Calculated properties

RPBE//rev-vdW-DF2 run on SiH3 adsorbed on Si-terminated CoSi2(111) precovered with 2.7 Me-amd per nm², 1.49 nm² cell, Me-amd: N,N'-dimethylacetamidinate (remark: the same calculation in rev-vdW-DF2 missed its lab check on clean surfaces; the layer has a lower arrangement that the search missed) finished: formation energy (against SiH4(g) and H2(g)) = -0.42 eV
r2SCAN run on TiSi₂ (titanium silicide) in Cmcm, tungsten diffusing by the vacancy mechanism, Ti-site substitution plus Ti vacancy, a < c < b cell convention finished: Bader charge of W (at the transition state) = 0.28 e, magnetic moment of W (at the transition state) = 0 μB, relaxation volume (at the transition state) = 9.0 Å³, shortest W-Si distance (at the transition state) = 2.57 Å
r²SCAN+rVV10 run on slab model of the orthorhombic Pca21 ZrO₂ (001) surface (free-standing, 6 cation layers), polar axis c, each 1 by 2 cell of 53 Å² takes up 2 OH⁻ on the positive face and as many H⁺ on the negative, and has 1 O vacancy plus mid-film doping with 2 Sc for Zr (remark: not checked against measurements; the doped film is only metastable; includes a lasting rearrangement of the host; sensitive to the arrangement of H; the k-mesh can miss a band edge) finished: ionisation energy (polarization's positive face) = 6.61 eV, ionisation energy (polarization's negative face) = 7.07 eV, electron affinity (polarization's positive face) = 2.60 eV, electron affinity (polarization's negative face) = 3.06 eV, calculated band gap (counting any surface states) = 4.00 eV
r²SCAN+rVV10 run on α-cristobalite SiO2(101) with 4.9 single silanols per nm², gain peak (mostly the O-H stretch of OH bonded to Ga and Hf) in the infrared difference spectrum (after less before, reacting groups only, field normal to the surface, 20 cm-1 line width) of the step Hf-O-H* + GaMe3 → Hf-O-GaMe2* + CH4 (earlier: HfCl4 binds at O-H and loses Cl as HCl, then H2O replaces the grafted group's Cl with OH, releasing HCl (three times)), 1.6 nm² cell (remark: not checked against measurements; the product may have lower forms) finished: infrared intensity gained (per cell, as that of one line of the same height) = 48 km/mol
rev-vdW-DF2 run on the reaction HCHO* → HCO* + H* on Mo(110) precovered with 1.8 CH2CHCHCH2 per nm², 1.12 nm² cell (remark: not checked against measurements; the layer has a lower arrangement that the search missed) finished: reaction energy (each species adsorbed separately) = -0.57 eV
r2SCAN run on BeO (beryllium oxide) in P6₃mc, brittle cleavage parallel to the (0001) crystallographic plane, wurtzite, cleavage between layers spaced by 1.65 Å, complementary Be- and O-terminated faces finished: density of broken bonds = 15.9 per nm², longitudinal elastic stiffness along the plane's normal = 491 GPa
r2SCAN run on monoclinic ZrO₂, space group P21/c, with Y on 6.25% and Mo on 3.12% of cation sites, stress-free, Zr₂₉Y₂MoO₆₄ SQS supercell, one configuration (remark: not checked against measurements) finished: shortest edge of the pseudocubic cell = 5.164 Å, middle edge of the pseudocubic cell = 5.233 Å, longest edge of the pseudocubic cell = 5.344 Å
HSE06 run on As vacancy near the interface of pseudomorphic In₀.₅Al₀.₅As on In₀.₅Ga₀.₅As(001), 6.6 Å from interface 1 on the In₀.₅Ga₀.₅As side, at a site with 2 Ga and 2 In nearest neighbours (remark: one site in one model; shallow levels aren't counted) finished: stable charge across the gap of In0.5Ga0.5As = 1 e
r²SCAN with HSE06 band edges run on YAl₃N₄ (yttrium aluminum nitride) in Cm, bismuth-for-aluminum substitution, ordered alloy, lattice site 2a, coordination shell N ×4 at avg. 1.96 Å, best-case growth for forming this defect, Δμ(Bi) = 0 eV, Δμ(Al) = -2.23 eV w.r.t. the pure elements (remark: the host itself is unstable; the chemical potentials are unsure; not checked against measurements) finished: formation energy with Fermi level at valence band top (charge +2) = 0.48 eV, formation energy with Fermi level at valence band top (charge +1) = 1.32 eV, formation energy with Fermi level at valence band top (charge 0) = 2.81 eV, formation energy with Fermi level at valence band top (charge -1) = 5.61 eV, formation energy with Fermi level at valence band top (charge -2) = 8.44 eV, formation energy with Fermi level at valence band top (charge -3) = 12.39 eV
ωB97M-V/SMD//B3LYP-D4 run on Si–Si bond oxidation by H₂O₂ in the presence of HCl in water (SiHF₂-SiH₃ cluster model of Si), extra explicit H2O: 3, etchant: 1 M and preassociated, oxidation: multistep (remark: this method missed its lab check) finished: Gibbs energy of the reactant complex relative to the separated reactants (25 °C) = 19.9 kJ/mol, Gibbs energy of the intermediate relative to the separated reactants (adduct, 25 °C) = 48.1 kJ/mol, Gibbs energy of the second transition state relative to the separated reactants (2 Si-O bonds form, Si-Si breaks, O-O breaks and H transfer, 25 °C) = 77.0 kJ/mol, Gibbs energy of the product complex relative to the separated reactants (25 °C) = -540.1 kJ/mol
RPBE run on a single B adatom on bare RuAl(110) (remark: the same calculation in r2SCAN+rVV10 missed its lab check on barriers) finished: hopping diffusion barrier in the easiest direction = 1.656 eV
r2SCAN run on Ge in Fd-3m, ordered alloy with Be on 1 of 16 Ge sites, neutral Ge15Be cell of symmetry R3m, in tension along [111], other stresses relaxed finished: transverse strain (perpendicular to the load and to [1-10], at 1% tensile strain) = -0.1 %, transverse strain (perpendicular to the load and to [1-10], at 2.5% tensile strain) = -0.4 %, transverse strain (perpendicular to the load and to [1-10], at 5% tensile strain) = -1.0 %, transverse strain (perpendicular to the load and to [1-10], at 7.5% tensile strain) = -1.5 %, transverse strain (perpendicular to the load and to [1-10], at 10% tensile strain) = -1.8 %, transverse strain (perpendicular to the load and to [1-10], at 12.5% tensile strain) = -2.0 %
LAK on r²SCAN geometries run on rutile GeO₂ (P42/mnm) with H at 2.08% of the O positions and a dopant density of 1.5 × 10²¹ /cm³, periodic charge-neutral doping, pristine r2SCAN lattice constants, SOC not included (remark: the same calculation in HSE06 missed its lab check) finished: calculated change in the band gap (undoped host with as many electrons in jellium) = 0.005 eV, rise of the absorption edge (undoped host with as many electrons in jellium) = 1.509 eV, optical effective mass (undoped host with as many electrons in jellium) = 0.489 m_e, unscreened plasma energy (undoped host with as many electrons in jellium) = 2.05 eV
r²SCAN+rVV10 run on adsorbate-free AlN(101̄0), reaction Si2H6(g) → SiH3* + SiH3* (dissociative adsorption; SiH3 goes to the N atom and SiH3 to the Al atom) at two top atoms that face each other across a trough (bare Al and bare N), computational cell spanning 1.23 nm^2 (remark: not checked against measurements; other bonds change too; the product isn't quite the equation's) finished: reaction energy (from the separated reactants to the product) = -2.18 eV
r²SCAN-D4/SMD//B3LYP-D4 run on Si–Si cleavage step in silicon wet etching by aqueous OH⁻ with N(CH₃)₄⁺ (cluster model SiH₂(OH)-SiH₃), 1 M pre-complexed etchant, +3 explicit H2O, associative route (remark: this method missed its lab check) finished: Gibbs energy of the reactant complex relative to the separated reactants (25 °C) = -26.0 kJ/mol, Gibbs energy of the first transition state relative to the separated reactants (Si-O forms, 25 °C) = 30.6 kJ/mol, Gibbs energy of the first intermediate relative to the separated reactants (adduct, 25 °C) = 6.0 kJ/mol, Gibbs energy of the second transition state relative to the separated reactants (Si-Si breaks, 25 °C) = 22.2 kJ/mol, Gibbs energy of the second intermediate relative to the separated reactants (with the bond broken and a new group on the center, 25 °C) = -16.6 kJ/mol, Gibbs energy of the third transition state relative to the separated reactants (H transfer, 25 °C) = -26.4 kJ/mol
binary-encounter-Bethe (BEB) theory on G0W0 levels//ωB97X-D3(BJ) run on gaseous GeMe3(OMe), name: methoxytrimethylgermane (remark: not checked against measurements) finished: electron-impact ionization rate coefficient (Maxwellian electrons, kT = 2 eV) = 3.4e-16 m³/s, electron-impact ionization rate coefficient (Maxwellian electrons, kT = 3 eV) = 3.1e-15 m³/s, electron-impact ionization rate coefficient (Maxwellian electrons, kT = 5 eV) = 2.2e-14 m³/s, electron-impact ionization rate coefficient (Maxwellian electrons, kT = 10 eV) = 1.2e-13 m³/s
r²SCAN+rVV10//rev-vdW-DF2 run on Ir(EtCp)(chd) adsorbed on Ir(211) precovered with 7.7 O per nm², 1.82 nm² cell, chd: 1,3-cyclohexadiene (remark: the same calculation in rev-vdW-DF2 missed its lab check on clean surfaces; an adsorbate's ring lies on the surface, and has nearly left its metal) finished: adsorption energy (negative if bound) = -3.32 eV, change in adsorption energy from the clean surface (positive if weaker) = 2.36 eV
LAK on r²SCAN geometries run on amorphous In-Ga oxide (In:Ga = 1:5), O atom (bonded to 3 Ga; 2.93 Å from the defect) at an O vacancy (charge +2; the missing O was bonded to 3 Ga; nearest metals Ga at 2.2 Å, Ga at 2.3 Å, Ga at 2.3 Å, Ga at 3.4 Å and In at 3.4 Å) (remark: such values missed their lab check; a learned potential made the glass) finished: quadrupole coupling C_Q of ¹⁷O = 3.44 MHz
HSE06 run on θ-Al2O3 in C2/m, Mg on Al's site next to a vacancy of O, charge 0, spin 1/2, on the O site with 3 Al at a mean 1.83 Å and the Al site with 6 O at a mean 1.93 Å, about C1 symmetry, nucleus: O with 4 Al at 1.78 to 1.99 Å, 1.78 Å from the atom with the most spin (remark: this charge is never the stable one) finished: net p spin on the atom (in its PAW sphere) = 0.015 electrons
HSE06 ΔSCF on r²SCAN+rVV10 geometries run on hydroxylated monoclinic ZrO₂(1̄11) surface (4.5 bridging OH/nm²), surface Zr atom (bonded to 6 O and H; 1.6 Å below the adsorbate-free surface's top heavy atom; one of 2 alike) beside intact adsorbed SiH4, surface coverage 0.75 nm⁻² (remark: its lab check passed, but had no case like this; a bond of the surface opens; less sure for a transition metal in a compound) finished: core-level Zr 3d5/2 binding-energy shift (relative to the substrate's own line) = -0.06 eV
r2SCAN run on amorphous GaZnO_x (Ga/Zn = 5/1), Zn atom (bonded to 5 O at 1.99 to 2.09 Å), defect-free, melt-quenched sample 6 (remark: such values missed their lab check; a learned potential made the glass) finished: quadrupole coupling C_Q of ⁶⁷Zn = 17.0 MHz, field-gradient asymmetry η = 0.25
r²SCAN-D4/SMD//B3LYP-D4 run on Si-Si back-bond oxidation of edge SiHF-Si on an H-saturated Si10 cluster mimicking a (100) silicon face, by peroxyacetic acid and HF in water, extra explicit H2O: 3, etchant: 1 M and preassociated, oxidation: multistep (remark: this method missed its lab check; in ωB97M-V/SMD it lies below a neighboring minimum, so is no barrier from that side) finished: Gibbs energy of the first transition state relative to the separated reactants (Si-O forms and H transfer, 25 °C) = 41.4 kJ/mol
PBE0-D3(BJ)/SMD//B3LYP-D4 run on aqueous cleavage of the B-O bond of [B(OH)F2-OSiH3]⁻ (a cluster model of borosilicate glass) by HF with H3O⁺, 3 explicit H2O added, c(etchant) = 1 mol/L, etchant parts already associated, dissociative (remark: this method missed its lab check) finished: Gibbs energy of the reactant complex relative to the separated reactants (25 °C) = -14.2 kJ/mol, Gibbs energy of the product complex relative to the separated reactants (25 °C) = -28.0 kJ/mol
r²SCAN with half a core hole run on amorphous In-Ga-Zn oxide (In:Ga:Zn = 3:1:1), O atom (neighbours Zn at 1.89 Å (which has 3 O), In at 2.20 Å (6 O), In at 2.23 Å (6 O), In at 2.25 Å (6 O)), defect-free, quenched sample 5, 1 eV broadening, energy scale calibrated to ZnO's measured peak (remark: such values missed their lab check; a learned potential made the glass) finished: onset of the O K-edge absorption (where the cross-section reaches 0.25 Mb) = 532.10 eV, centroid of the O K-edge absorption (over 528 to 548 eV) = 538.04 eV, peak energy of the O K-edge absorption (1st of 2 peaks) = 534.5 eV, peak energy of the O K-edge absorption (2nd of 2 peaks) = 539.2 eV